Q: What does PBE give for CaZn5 (P6/mmm)?
A: The bulk modulus B is 61 GPa.

In the lab, unstrained GaP (zincblende, F-43m) shows a bulk modulus of 88 GPa.
Q: What does PBE give for gallium phosphide (GaP) (on the lattice of InP) (remark: doubtful)?
A: The bulk modulus B is 22 GPa.

Task: estimate the PBE+D3(BJ) result for CdHgI4 (P-4m2).
Answer: bulk modulus B 14 GPa

Task: estimate the PET-OMAD-S (machine-learned potential) result for Mg4S2SeTe (Cmmm).
Answer: bulk modulus B 66 GPa